Q: What does r²SCAN give for NaGaSn2 (Pna21)?
A: The density is 5.11 g/cm³, the energy above competing phases is 49 meV/atom, the cohesive energy is 2.77 eV/atom and the states at Fermi level is 0.02 per eV per atom.

Q: What does r²SCAN give for ordered Mg0.5Zn0.5O (#65)?
A: The density is 4.10 g/cm³, the energy above competing phases is 83 meV/atom and the cohesive energy is 4.44 eV/atom.

Task: estimate the r²SCAN result for Cl8K6Mg (#64).
Answer: density 2.02 g/cm³, energy above competing phases 23 meV/atom and cohesive energy 3.35 eV/atom

Task: estimate the r²SCAN result for Ca3MgB8O16 (P21).
Answer: density 3.33 g/cm³, energy above competing phases 42 meV/atom and cohesive energy 6.53 eV/atom

Q: What does r2SCAN+rVV10 give for HgSe2Ta (#187)?
A: The density is 8.88 g/cm³, the energy above competing phases is 57 meV/atom, the cohesive energy is 4.27 eV/atom and the states at Fermi level is 0.52 per eV per atom.

Q: What does r²SCAN give for In2TaTi3 (#123)?
A: The density is 8.27 g/cm³, the energy above competing phases is 14 meV/atom, the cohesive energy is 4.64 eV/atom and the states at Fermi level is 0.46 per eV per atom.

Q: What does r2SCAN+rVV10 give for O6SeTi2Tl6 (#12)?
A: The density is 7.36 g/cm³, the energy above competing phases is 33 meV/atom and the cohesive energy is 4.64 eV/atom.

Q: What does r²SCAN give for Cs2Hf6O13 (#12)?
A: The density is 7.66 g/cm³, the energy above competing phases is 5 meV/atom and the cohesive energy is 7.12 eV/atom.

Task: estimate the r²SCAN result for YScSi2O4N2 (P-1).
Answer: density 3.77 g/cm³, energy above competing phases 60 meV/atom and cohesive energy 6.66 eV/atom

Q: What does r2SCAN+rVV10 give for Bi14O26Te7 (#42)?
A: The density is 8.56 g/cm³, the energy above competing phases is 8 meV/atom and the cohesive energy is 3.93 eV/atom.

Q: What does r²SCAN give for hexagonal Si2Y?
A: The density is 4.21 g/cm³, the energy above competing phases is 98 meV/atom, the cohesive energy is 5.04 eV/atom and the states at Fermi level is 0.60 per eV per atom.
When it is measured, the density is 4.265 g/cm³ (hexagonal, X-ray).

Task: estimate the r²SCAN result for AlP (P42/mnm).
Answer: density 2.24 g/cm³, energy above competing phases 72 meV/atom and cohesive energy 4.16 eV/atom
Experiment gives AlP (F-43m) a cohesive energy of 4.26 eV per atom. Experiment gives AlP (cubic, F-43m) a density of 2.4 g/cm³ (300 K).

Q: What does r²SCAN give for BeLi6O4 (#59)?
A: The density is 2.13 g/cm³, the energy above competing phases is 13 meV/atom and the cohesive energy is 4.40 eV/atom.

Task: estimate the r²SCAN result for AlCaNO3Si (#62).
Answer: density 4.01 g/cm³, energy above competing phases 281 meV/atom and cohesive energy 5.92 eV/atom

Task: estimate the r²SCAN result for MgGa2SiN4 (I-42m).
Answer: density 4.70 g/cm³, energy above competing phases 29 meV/atom and cohesive energy 4.88 eV/atom

Q: What does r²SCAN give for Al3C4Hf2 (#194)?
A: The density is 7.65 g/cm³, the energy above competing phases is 0 meV/atom, the cohesive energy is 6.61 eV/atom and the states at Fermi level is 0.09 per eV per atom.

Task: estimate the r2SCAN+rVV10 result for InPSi2 (#63).
Answer: density 3.71 g/cm³ and cohesive energy 4.05 eV/atom

Q: What does r2SCAN+D4 give for HfTe (P4/nmm)?
A: The density is 10.08 g/cm³, the energy above competing phases is 19 meV/atom and the states at Fermi level is 0.54 per eV per atom.

Task: estimate the r²SCAN result for Cs2Cd2Te3 (C2/c).
Answer: density 4.94 g/cm³, energy above competing phases 35 meV/atom and cohesive energy 2.41 eV/atom

Q: What does r²SCAN give for FO4Sc3 (#63)?
A: The density is 3.34 g/cm³, the energy above competing phases is 107 meV/atom and the cohesive energy is 6.87 eV/atom.

Task: estimate the HSE result for Be2C4SiW2 (#156).
Answer: density 9.43 g/cm³ and energy above competing phases 289 meV/atom

Q: What does r²SCAN give for In2PS (#123)?
A: The density is 5.74 g/cm³, the energy above competing phases is 125 meV/atom, the cohesive energy is 3.20 eV/atom and the states at Fermi level is 0.22 per eV per atom.

Task: estimate the r2SCAN+U result for Ba4FeO12Sb2Sr (#166).
Answer: density 6.31 g/cm³ and states at Fermi level 0.347 per eV per atom

Task: estimate the r2SCAN+rVV10 result for In5O8Sn (#216).
Answer: density 6.76 g/cm³, energy above competing phases 157 meV/atom, cohesive energy 4.47 eV/atom and states at Fermi level 0.14 per eV per atom